First-principles data

Formula & Case & Functional & Remark & Result \\
\hline
Si-for-Ir substitution at the CSL interface of IrAl(110) and WC-type TaN(0001) (Ta-terminated) & 1.14 nm² of interface per solute atom, surface cell ratio 9:16, relative rotation 5.9°, residual TaN strain -0.4% / -4.2% & RPBE & not checked against measurements; an idealized interface, with no sites tried inside the TaN & ΔE$_{seg}$ for the lowest-energy segregation site, bulk IrAl substitutional reference (negative = attractive) -1.31 eV \\
Al_Ir at the IrAl(110)/α-quartz SiO$_{2}$(0001) coincidence interface with O-terminated SiO$_{2}$ & antisite at the most open Ir position, 1.27 nm² per antisite, 10:6 matched surface cells, 0° in-plane twist, 1.4% and -0.6% strain on SiO$_{2}$ & DFT-r2SCAN & not checked against measurements; an idealized interface, with no sites tried inside the SiO2; the partner has distorted; the host has moments that may be an artifact & bulk-to-segregation-site energy difference for the solute, substitutional in bulk IrAl as reference (negative = exothermic segregation) -5.19 eV \\